ωB97M-V//ωB97X-D3(BJ) gives the gas-phase fragmentation W(O)H2⁺ → WH2⁺ + O with rearrangement of the fragment ion (remark: not checked against measurements) an energy change on dissociation at 0 K of 7.41 eV.
ωB97M-V//ωB97X-D3(BJ) gives the gas-phase dissociation Ru(PhEt)(C4H6)⁺ → Ru(PhEt)⁺ + 1,3-C4H6 (PhEt: ethylbenzene, ligand: butadiene) (remark: not checked against measurements) an energy change on dissociation at 0 K of 3.26 eV.
ωB97M-V//ωB97X-D3(BJ) predicts that the gas-phase dissociation HfEt⁺ (rearranged) → Hf⁺ + C2H5 (remark: not checked against measurements; spin-contaminated; an atom's spin-orbit lowering may be too small) has an energy change on dissociation at 0 K of 2.90 eV.
ωB97M-V//ωB97X-D3(BJ) predicts that the gas-phase dissociation HSO2⁺ (rearranged) → SO2⁺ + H (remark: not checked against measurements) has an energy change on dissociation at 0 K of 5.30 eV.
ωB97M-V//ωB97X-D3(BJ) gives AlCl(OH2)⁺ → Cl⁺ + Al(OH2) in the gas phase (remark: not checked against measurements; a structure keeps a stray imaginary mode) an energy change on dissociation at 0 K of 10.58 eV.
ωB97M-V//ωB97X-D3(BJ) predicts that the gas-phase dissociation SiHFClI⁺ → SiFClI⁺ + H (remark: not checked against measurements) has an energy change on dissociation at 0 K of 1.82 eV.
ωB97M-V//ωB97X-D3(BJ) gives MnO(OH)⁺ → O⁺ + Mn(OH) in the gas phase (remark: not checked against measurements; spin-contaminated) an energy change on dissociation at 0 K of 8.46 eV.
ωB97M-V//ωB97X-D3(BJ) gives the gas-phase reaction AlOCl⁻ → AlO + Cl⁻ (remark: not checked against measurements) an energy change on dissociation at 0 K of 2.40 eV.
ωB97M-V//ωB97X-D3(BJ) predicts that the ClF$_2$⁺ + F dissociation pathway of isolated ClF$_3$⁺ (remark: not checked against measurements) has an energy change on dissociation at 0 K of 0.33 eV.
ωB97M-V//ωB97X-D3(BJ) gives the gas-phase dissociation Zn(allyl)Cl⁺ → ZnCl + allyl⁺ (remark: not checked against measurements) an energy change on dissociation at 0 K of 1.93 eV.
ωB97M-V//ωB97X-D3(BJ) gives the gas-phase dissociation BCl2(dmp)⁺ → BCl2⁺ + dmp (dmp: 3-dimethylaminopropyl) (remark: not checked against measurements) an energy change on dissociation at 0 K of 3.92 eV.
ωB97M-V//ωB97X-D3(BJ) gives the gas-phase dissociation In(MeCp)⁻ → In⁻ + MeCp (remark: not checked against measurements; an atom's spin-orbit lowering may be too small; more diffuse functions might bind the anion more; the ion is at best metastable) an energy change on dissociation at 0 K of 2.55 eV.
ωB97M-V//ωB97X-D3(BJ) predicts that the dissociation of ZrF$_3$Cl⁻ into ZrF$_2$Cl⁻ and F in the gas phase (remark: not checked against measurements) has an energy change on dissociation at 0 K of 6.35 eV.
ωB97M-V//ωB97X-D3(BJ) predicts that the gas-phase dissociation Htriaz⁻ → (CH3)2CHNN + NHiPr⁻ (parent molecule: 1,3-diisopropyltriazene) (remark: not checked against measurements; more diffuse functions might bind the anion more; the ion is at best metastable) has an energy change on dissociation at 0 K of 0.65 eV.
ωB97M-V//ωB97X-D3(BJ) predicts that the gas-phase dissociation MoO2(NMe2)⁻ → MoO(NMe2)⁻ + O (remark: not checked against measurements) has an energy change on dissociation at 0 K of 7.28 eV.
ωB97M-V//ωB97X-D3(BJ) predicts that the unimolecular decomposition of isolated CdO⁺ to Cd and O⁺ (remark: not checked against measurements; unsure, as CCSD(T) disagrees) has an energy change on dissociation at 0 K of 6.21 eV.
ωB97M-V//ωB97X-D3(BJ) gives the gas-phase dissociation Si(vinyl)⁺ → Si + C2H3⁺ (remark: not checked against measurements) an energy change on dissociation at 0 K of 5.40 eV.
ωB97M-V//ωB97X-D3(BJ) predicts that the gas-phase dissociation InH2(OMe)⁻ → InH2⁻ + OCH3 (remark: not checked against measurements) has an energy change on dissociation at 0 K of 2.61 eV.
ωB97M-V//ωB97X-D3(BJ) predicts that the gas-phase dissociation MoH2Cl2⁺ (rearranged) → MoH2Cl⁺ (rearranged) + Cl (remark: not checked against measurements; a ground state's spin is unsure) has an energy change on dissociation at 0 K of 3.27 eV.
ωB97M-V//ωB97X-D3(BJ) gives the gas-phase dissociation Al(NEtMe)2⁻ → Al(NEtMe) + NEtMe⁻ (remark: not checked against measurements) an energy change on dissociation at 0 K of 2.53 eV.
ωB97M-V//ωB97X-D3(BJ) gives the gas-phase dissociation Zn(OSiMe3)2⁻ → Zn(OSiMe3)⁻ + OSiMe3 (remark: not checked against measurements) an energy change on dissociation at 0 K of 3.20 eV.
ωB97M-V//ωB97X-D3(BJ) gives the gas-phase dissociation hfac⁻ → CF3C(O)CHCO + CF3⁻ (parent molecule: the neutral radical of the hexafluoroacetylacetonato ligand) (remark: not checked against measurements) an energy change on dissociation at 0 K of 3.16 eV.
ωB97M-V//ωB97X-D3(BJ) predicts that WSCl⁺ → Cl⁺ + WS in the gas phase (remark: not checked against measurements; a ground state's spin is unsure) has an energy change on dissociation at 0 K of 9.33 eV.
ωB97M-V//ωB97X-D3(BJ) predicts that the gas-phase dissociation ZnMe(SMe)⁺ → ZnMe + SMe⁺ (remark: not checked against measurements) has an energy change on dissociation at 0 K of 4.04 eV.
ωB97M-V//ωB97X-D3(BJ) predicts that the gas-phase dissociation HfF(NH2)⁺ → HfF⁺ + NH2 (remark: not checked against measurements; spin-contaminated) has an energy change on dissociation at 0 K of 4.53 eV.
ωB97M-V//ωB97X-D3(BJ) gives Nb(SH)$_5$⁻(g) → Nb(SH)$_4$⁻(g) + SH(g) (remark: not checked against measurements; far from the other functionals; a ground state's spin is unsure) an energy change on dissociation at 0 K of 3.04 eV.
ωB97M-V//ωB97X-D3(BJ) gives the gas-phase dissociation VMe4⁺ → VMe3⁺ (rearranged) + CH3 (remark: not checked against measurements; unsure, as CCSD(T) disagrees) an energy change on dissociation at 0 K of 1.46 eV.
ωB97M-V//ωB97X-D3(BJ) predicts that the dissociation of MnI(CO)4⁻ into Mn(CO)4⁻ and I in the gas phase (remark: not checked against measurements; far from the other functionals; the double hybrid and the other functionals disagree) has an energy change on dissociation at 0 K of 3.22 eV.
ωB97M-V//ωB97X-D3(BJ) gives the gas-phase dissociation W(CO)4(NH3)⁺ → W(CO)3(NH3)⁺ + CO (remark: not checked against measurements; far from the other functionals) an energy change on dissociation at 0 K of 1.60 eV.
ωB97M-V//ωB97X-D3(BJ) gives the gas-phase dissociation SnPhCl3⁺ → SnCl3 + Ph⁺ (remark: not checked against measurements) an energy change on dissociation at 0 K of 1.92 eV.
ωB97M-V//ωB97X-D3(BJ) predicts that the gas-phase dissociation AsEt2⁺ → AsEt⁺ + C2H5 (remark: not checked against measurements) has an energy change on dissociation at 0 K of 3.41 eV.
ωB97M-V//ωB97X-D3(BJ) gives the dissociation of SnClI$_3$⁻ into SnI$_3$⁻ and Cl in the gas phase (remark: not checked against measurements) an energy change on dissociation at 0 K of 2.22 eV.